DFT results

- bare Au(111), surface Au atom (bonded to 12 Au; 2.4 Å below the surface's top heavy atom; one of 16 alike): RPBE ΔSCF on r²SCAN+rVV10 geometries (remark: the real surface's full reconstruction is left out) Au 4f7/2 binding energy (referenced to the Fermi level, calibrated to one measured line) 83.85 eV, gold 4f7/2 core-electron binding energy shift (ΔCEBE) from the same level in the substrate -0.09 eV